DFT results

Within DFT (PBEsol), Sr3CaPt6Zn2 intermetallic [R3m] is found to have a calculated band gap of 0.0 eV.
VAgSi2 [P4/mmm] was studied in DFT (PBEsol), where its energy of formation equals 0.0 eV per atom.
the sodium scandium bismuth oxide NaSc2BiO6 [R3] (under an applied pressure of 4 GPa) was studied in revPBE0+SOC (remark: without LO-TO splitting), where its top optical phonon equals 678 cm⁻¹.
Within r2SCAN meta-GGA, Na2In3Br4Cl [C2/m] is found to have a static permittivity of 25.